Q: What does PBEsol give for Cd incorporated on the Zn sublattice (site 1 of 2) in Sr2Zn2As3 (C2/m, no. 12) (substitution level 1/12)?
A: The substitution energy is 0.2 eV.

Task: estimate the LDA result for Ga incorporated on the Mo sublattice in AlB2-type MoB2 (substitution level 1/8) (remark: doubtful: it includes the strain energy of another functional's geometry).
Answer: substitution energy 3.0 eV

Task: estimate the r2SCAN+SOC result for Na incorporated on the Zr sublattice in Sc3Zr (P-6m2, no. 187) (substitution level 1/9) (remark: doubtful: it includes the strain energy of another functional's geometry).
Answer: substitution energy 1.4 eV

Q: What does PET-OMAD-S (machine-learned potential) give for In substituting for Sn (site 1 of 3) in Sn3PtS5Te3 (Cm) (1 in 6) (remark: doubtful: it includes the strain energy of another functional's geometry)?
A: The substitution energy is 0.0 eV.

Task: estimate the PBEsol result for Y incorporated on the Sr sublattice in SrAg4Zn (P3m1, no. 156) (substitution level 1/9).
Answer: substitution energy 0.2 eV

Q: What does PET-OMat-S (machine-learned potential) give for Fe incorporated on the Co sublattice (site 2 of 3) in La2Co5B4 (Fmmm, no. 69) (substitution level 1/15)?
A: The substitution energy is 0.1 eV.

Q: What does r2SCAN+D3(BJ)-ATM+SOC give for Ga substituting for Al (next to 1 As and 3 Sb) in InAl3AsSb3 (Amm2) (1 in 12) (remark: doubtful: it includes the strain energy of another functional's geometry)?
A: The substitution energy is 0.2 eV.

Task: estimate the r2SCAN result for Ba incorporated on the La sublattice in Ca3LaPd4 (P4/mmm, no. 123) (substitution level 1/4).
Answer: substitution energy 0.9 eV

Q: What does r2SCAN give for Cl incorporated on the S sublattice (site 1 of 3) in wurtz-stannite Ag2CdSiS4 (substitution level 1/16)?
A: The substitution energy is 1.3 eV.

Task: estimate the r2SCAN-L result for Mn incorporated on the Fe sublattice in LaFeCN (P4/nmm, no. 129) (substitution level 1/8) (remark: doubtful: it includes the strain energy of another functional's geometry).
Answer: substitution energy -0.4 eV

Task: estimate the HSE06 result for K incorporated on the La sublattice (next to 2 Ge and 1 In) in La4InGe (P21/m, no. 11) (substitution level 1/16) (remark: doubtful: it includes the strain energy of another functional's geometry).
Answer: substitution energy 1.6 eV

Q: What does PBEsol give for Mo incorporated on the Y sublattice in fergusonite YNbO4 (C2/c, no. 15) (substitution level 1/4)?
A: The substitution energy is 7.6 eV.